We ran hybrid DFT (HSE06) on Ba2MgO2Cl2 [I4/mmm] and found that its calculated band gap is 4.78 eV. We ran DFT (r2SCAN) on LaNiC [P42/mmc] and found that its calculated band gap is 0.00 eV. When ZrGeTe3Se [Cmc21] is calculated with hybrid DFT (HSE06), the calculated band gap is 0.62 eV. When Pm$_{3}$TmS$_{6}$ [R-3, no. 148] is calculated with r2SCAN+rVV10 (remark: 4f levels left out), the calculated band gap is 2.96 eV. When Mg$_{3}$NiAu$_{4}$ [P4/mmm, no. 123] is calculated with DFT (r2SCAN), the calculated band gap is 0.00 eV. When Ba$_{2}$HfSnO$_{6}$ [Fm-3m, no. 225] is calculated with hybrid DFT (HSE06), the calculated band gap is 5.83 eV. When Fe2Ni3Rh4 [C2/m] is calculated with hybrid DFT (HSE06), the calculated band gap is 0.00 eV. When Li$_{2}$MgFeF$_{6}$ [P1, no. 1] is calculated with r2SCAN+U, the calculated band gap is 3.61 eV. When HgMnTiI6 [P312] is calculated with r2SCAN+U+rVV10, the calculated band gap is 0.00 eV. We ran hybrid DFT (HSE06) on Li$_{2}$In$_{2}$GeSe$_{6}$ [Cc, no. 9] and found that its calculated band gap is 2.16 eV. When Li2In2GeSe6 (Cc) is measured, the band gap is 2.3 eV. When CaCeH$_{5}$ [I4$_{1}$md, no. 109] is calculated with hybrid DFT (HSE06), the calculated band gap is 1.49 eV. When C$_{14}$H$_{12}$BrN$_{5}$O$_{2}$ [P-1, no. 2] is calculated with hybrid DFT (HSE06), the calculated band gap is 2.99 eV. We ran hybrid DFT (HSE06) on C$_{14}$H$_{15}$Cl$_{2}$NS [P-1, no. 2] and found that its calculated band gap is 4.39 eV. When ScMn$_{6}$GaGe$_{5}$ [P-6m2, no. 187] is calculated with DFT (r2SCAN), the calculated band gap is 0.00 eV. We ran hybrid DFT (HSE06) on RbCl$_{5}$ [Cm, no. 8] and found that its calculated band gap is 3.60 eV. When RaSrHfSnO$_{6}$ [F-43m, no. 216] is calculated with hybrid DFT (HSE06), the calculated band gap is 5.57 eV. When LiTiP$_{2}$O$_{7}$ (lithium titanium pyrophosphate) [P2$_{1}$, no. 4] is calculated with r2SCAN+U, the calculated band gap is 2.03 eV. We ran DFT (r2SCAN) on BaSiH$_{6}$ [R-3m, no. 166] and found that its calculated band gap is 2.51 eV. We ran DFT (r2SCAN) on AcNpO$_{4}$ [C2/c, no. 15] and found that its calculated band gap is 0.93 eV. We ran hybrid DFT (HSE06) on Cu$_{2}$ZnSiSe$_{3}$S [Cm, no. 8] and found that its calculated band gap is 1.78 eV. We ran GW (G₀W₀@r2SCAN) on CuPt-ordered GaAlAs$_{2}$ and found that its calculated band gap is 1.92 eV. We ran hybrid DFT (HSE06) on KAg(SO4)2 [P-1] and found that its calculated band gap is 2.07 eV. We ran hybrid DFT (HSE06) on Ba$_{2}$SrB$_{18}$ [P4/mmm, no. 123] and found that its calculated band gap is 0.38 eV. We ran hybrid DFT (HSE06) on K$_{2}$PbGeCl$_{6}$ [R3, no. 146] and found that its calculated band gap is 3.71 eV. When MgGa6Al5 [C2/m] is calculated with DFT (r2SCAN), the calculated band gap is 0.00 eV. When Ba2AmTaO6 [C2/m] is calculated with hybrid DFT (HSE06), the calculated band gap is 2.94 eV. We ran hybrid DFT (HSE06) on Nb$_{3}$TeI$_{7}$ [P6$_{3}$mc, no. 186] and found that its calculated band gap is 1.23 eV. When Li$_{2}$Ni$_{3}$AsO$_{8}$ [R-3, no. 148] is calculated with hybrid DFT (HSE06), the calculated band gap is 2.34 eV. We ran GW (G₀W₀@HSE06) on CaMnGe [P4/nmm, no. 129] and found that its calculated band gap is 0.72 eV. We ran hybrid DFT (HSE06) on CaIrBr$_{6}$ [C2/m, no. 12] and found that its calculated band gap is 1.10 eV. We ran DFT (r2SCAN) on Cr$_{2}$NiRh$_{2}$ [C2/m, no. 12] and found that its calculated band gap is 0.00 eV. We ran DFT (r2SCAN) on TiV$_{2}$P [Cmcm, no. 63] and found that its calculated band gap is 0.00 eV.